DFT results

Q: What does HSE give for an interstitial Mn atom in alpha-Al2O3 (#167) (+3 charge state with 2 unpaired e⁻)?
A: The Mn–O distance to the 6 nearest O neighbors is 1.90 Å, the Mn–O stretching force constant for the 6 nearest O neighbors is 11.2 eV/Å², the Mn–Al distance to the 2 nearest Al neighbors is 2.27 Å and the Mn–Al stretching force constant for the 2 nearest Al neighbors is 10.6 eV/Å².